Simulation summary

r2SCAN gives Hf2NiP2 (space group #194) a ρ_calc of 10.21 g/cm³, an energy above the lowest-energy combination of other phases of -21 meV/atom, a cohesive energy per atom of 6.12 eV atom⁻¹ and an electronic DOS g(EF) of 0.14 per eV per atom.
r²SCAN+U+rVV10 gives Mg4NiO4(OH)2 (space group #164) a ρ_calc of 3.73 g/cm³ and an energy above the lowest-energy combination of other phases of 24 meV/atom.
r2SCAN predicts that Ba9Ni (space group #160) has a largest local moment of 0.13 μ_B, a saturation magnetisation μ_0M_s of 0.00 T, a magnitude of the spin polarization at the Fermi level of 51 % and a ferromagnetic stabilization energy relative to the lowest competing magnetic order of 545 meV per magnetic atom.
r²SCAN+U predicts that MnPa2O6 (space group Cmcm) has a ΔHf of -3.56 eV atom⁻¹.